Simulation summary

r²SCAN+rVV10 predicts that AgMg(110) on KCl(001) (rock salt structure) (remark: this method failed a lab check: a work of adhesion's change between two substrates) has an interfacial work of separation of 0.41 J/m², a work of adhesion (limited to the metal's work of cohesion) of 0.41 J/m² and a θc of 129 degrees. r²SCAN+rVV10 gives Pnma Ca2GeO4(010) on R-3m CaCN2(01-12) an interfacial work of separation of 0.97 J/m², a shortest interfacial contact distance of 2.23 angstrom and a dipole-induced potential shift at the interface of -0.79 eV. r²SCAN+rVV10 gives the CuPd (110)/LaAlO3 (11−20) interface (remark: this method failed a lab check: a work of adhesion's change between two substrates) an interfacial work of separation of 1.41 J/m², a work of adhesion (limited to the metal's work of cohesion) of 1.41 J/m² and a θc of 106 degrees. r²SCAN+rVV10 predicts that the Ti (0001)/SrO (110) interface (remark: this method failed a lab check: a work of adhesion's change between two substrates) has an interfacial work of separation of 2.31 J/m², a work of adhesion (limited to the metal's work of cohesion) of 2.31 J/m² and a θc of 92 degrees.